Simulation summary

| Formula | System | Functional | Remark | Result |
|---|---|---|---|---|
| cation-codoped polar orthorhombic ZrO2 containing Lu (12.5% of cation sites) and Ta (12.5% of cation sites) | fully relaxed Zr24Lu4Ta4O64 supercell, one special quasi-random structure | r2SCAN | - | tr(ε^S)/3 (static, relative) 26.2; static relative permittivity ε_r along the long axis a at constant strain 22.2; ε_b at fixed strain (static) 28.7; static dielectric constant along the polar c axis at fixed strain 27.6 |
| strontium-doped Hf0.5Zr0.5O2, monoclinic P21/c polymorph, 6.25% cation-site substitution, 3.12% of O sites vacant as compensation | epitaxial constraint: polar phase (111), biaxial strain 0%, orientation of lowest energy for this phase, 1 SQS, Hf15Zr15Sr2O62 | LDA | not checked against measurements; the monoclinic phase is strongly distorted | tr(ε^S)/3 (static, relative) 22.5; strain-clamped static permittivity along the film normal, long axis at ~55° and twofold axis at ~55° to the normal, normal within its acute angle 21.1; average ion-clamped dielectric constant ε_∞ 5.01; lowest principal static κ at fixed strain 17.4; intermediate principal static dielectric constant (strain-clamped) 21.9; largest eigenvalue of the static dielectric tensor at fixed strain 28.1 |